DFT results

DFT (r2SCAN) run on Cu at the Σ11(113)[1-10] STGB in bcc Mo, solute coverage 1.01 atoms/nm² (remark: this method missed its lab check) finished: segregation energy from its most stable site in bulk Mo (negative if bound) (most stable site) = -1.09 eV